Computed values

An N atom (in C6H17HfN3; bonded to 2 C and Hf; one of 2 alike) of reacted Hf(NMe2)4 (split into C6H17HfN3 (on N and Si), H (on N) and C2H6N (on Si)) on clean (10-10) surface of β-Si₃N₄ (0.76 nm⁻² coverage) was studied in r2SCAN ΔSCF on r2SCAN+rVV10 geometries (remark: its lab check passed, but had no case like this; other products may be lower), where its N 1s core ionization energy (relative to the vacuum level of the surface with no adsorbate, calibrated using one experimental peak) equals 403.92 eV, its ΔE_B(N 1s) relative to the substrate line equals 0.40 eV, its N 1s core-level shift excluding final-state screening, relative to the same line of the substrate equals 0.43 eV and its N 1s core-level shift from the substrate line (final-state part only) equals -0.03 eV.